Simulation summary

When ordered Hf0.75Zr0.25C (Pm-3m) is calculated with DFT (r2SCAN), the ρ_calc is 11.08 g cm⁻³, the cohesive energy is 7.97 eV/atom and the DOS at the Fermi level is 0.117 per eV per atom.
When MgHf2WC4 (R3m) is calculated with DFT (r2SCAN), the ρ_calc is 10.77 g cm⁻³, the energy relative to competing phases is 279 meV atom⁻¹, the cohesive energy is 6.92 eV/atom and the DOS at the Fermi level is 0.21 per eV per atom.
When Ta2Te2O11 (Imm2) is calculated with DFT (r2SCAN), the ρ_calc is 4.74 g cm⁻³, the energy relative to competing phases is 85 meV atom⁻¹ and the cohesive energy is 5.30 eV/atom.
We ran DFT (r2SCAN) on La12CuMg5Pt5TaO36 (P-1) and found that its ρ_calc is 7.88 g cm⁻³, its energy relative to competing phases is 15 meV atom⁻¹ and its cohesive energy is 6.10 eV/atom.
We ran r²SCAN+rVV10 on chalcopyrite In0.5Ga0.5P and found that its ρ_calc is 4.53 g cm⁻³, its energy relative to competing phases is 11 meV atom⁻¹ and its cohesive energy is 3.62 eV/atom.
We ran r²SCAN+rVV10 on NiZnAs (F-43m) and found that its ρ_calc is 7.56 g cm⁻³, its energy relative to competing phases is 3 meV atom⁻¹, its cohesive energy is 3.48 eV/atom and its DOS at the Fermi level is 0.44 per eV per atom.
When Ru5OsAl7 (I4mm) is calculated with DFT (r2SCAN), the ρ_calc is 8.43 g cm⁻³, the energy relative to competing phases is 16 meV atom⁻¹, the cohesive energy is 5.66 eV/atom and the DOS at the Fermi level is 0.62 per eV per atom.
We ran DFT (r2SCAN) on Zr3CN2 (P-3m1) and found that its ρ_calc is 7.00 g cm⁻³, its energy relative to competing phases is 10 meV atom⁻¹ and its DOS at the Fermi level is 0.30 per eV per atom.
When Zr3C2Cl2 (R-3m) is calculated with DFT (r2SCAN), the ρ_calc is 5.05 g cm⁻³, the energy relative to competing phases is -15 meV atom⁻¹, the cohesive energy is 6.53 eV/atom and the DOS at the Fermi level is 0.21 per eV per atom.
When LaCuTeSe (P21/c) is calculated with r²SCAN+rVV10, the ρ_calc is 6.86 g cm⁻³, the energy relative to competing phases is -10 meV atom⁻¹ and the cohesive energy is 4.81 eV/atom.
We ran DFT (r2SCAN) on NaCaLa3Pt5As5 (Cc) and found that its ρ_calc is 9.11 g cm⁻³, its energy relative to competing phases is 25 meV atom⁻¹, its cohesive energy is 5.06 eV/atom and its DOS at the Fermi level is 0.28 per eV per atom.
When Na2ZnSiSe4 (I-42m) is calculated with DFT (r2SCAN), the ρ_calc is 4.16 g cm⁻³, the energy relative to competing phases is 38 meV atom⁻¹ and the cohesive energy is 3.24 eV/atom.